NbPd6Zn intermetallic [P4/mmm, #123], neutral vacant palladium site (VPd) (next to 2 Nb, 8 Pd and 2 Zn), periodic cell with 32 atoms
functional: r2SCAN+rVV10
N(E) within ~0.4 eV of EF: 0.424 states/eV per atom